| Crystal | Space group | Theory | Volume [Å³/atom] |
|---|---|---|---|
| RbTl$_{2}$ClF$_{2}$ | #11 | r2SCAN+rVV10 | 25.9 |
| Sr$_{2}$NiIrZn$_{6}$ | #166 | r²SCAN | 20.2 |
| Zr$_{2}$AgGe$_{2}$ | #127 | r²SCAN | 18.6 |
| CuFeIrO$_{6}$ | #163 | r2SCAN+U | 10.2 |
| SrCaLa$_{2}$In$_{4}$ | #166 | r²SCAN | 30.9 |
| MgZn$_{11}$Al | #12 | r²SCAN | 15.2 |
| Hf$_{6}$PdC$_{4}$ | #63 | r²SCAN | 14.6 |
| Ba3In2Ge2 | Immm | r²SCAN | 34.7 |
| MgZr$_{4}$Rh | #123 | r²SCAN | 21.3 |
| NbMnNi$_{4}$ | #12 | r²SCAN | 12.1 |
| Ba$_{14}$Rh$_{3}$Au$_{6}$ | #8 | r²SCAN | 38.6 |
| Cr$_{4}$RhIr$_{3}$ | #51 | r²SCAN | 13.6 |
| Ag$_{2}$Au$_{3}$ | #139 | r²SCAN | 17.4 |
| CsRb$_{2}$WCl$_{8}$ | #2 | r2SCAN+U+rVV10 | 30.9 |
| TiNb$_{2}$Ir | #40 | r²SCAN | 16.5 |
| Pb2SnF8 | C2/m | r²SCAN | 16.7 |
| Eu(OH)F | #12 | r²SCAN | 13.9 |
| Ta$_{15}$W | #221 | r²SCAN | 17.9 |
| KSrMnCl6 | C2/c | r2SCAN+U+rVV10 | 29.1 |
| Y3In3ZrSe8 | R-3m | r2SCAN+rVV10 | 28.8 |
| SrMg$_{2}$Ni$_{9}$ | #166 | r²SCAN | 13.4 |
| Li4YNp3Se8 | R-3m | r²SCAN | 24.4 |
| K6Po2O | P-3m1 | r2SCAN+rVV10 | 33.5 |
| NiPd$_{9}$Cu$_{2}$ | #123 | r²SCAN | 14.1 |
| K$_{2}$MgU$_{3}$O$_{11}$ | #167 | r²SCAN | 14.4 |
| Tl$_{3}$Pb$_{2}$PuTe$_{6}$ | #12 | r2SCAN+rVV10 | 34.4 |
| AgGaSnTe4 | I-4 | r2SCAN+rVV10 | 32.9 |
| Ca$_{5}$Y | #123 | r²SCAN | 41.1 |
| Ir$_{2}$PdGa$_{3}$ | #123 | r²SCAN | 14.1 |
| Cr$_{2}$AlB$_{6}$ | #191 | r²SCAN | 7.9 |
| Ba$_{2}$Ag$_{15}$Sn$_{2}$ | #166 | r²SCAN | 21.3 |
| Hf$_{2}$Ru$_{3}$Sb$_{2}$ | #160 | r²SCAN | 18.1 |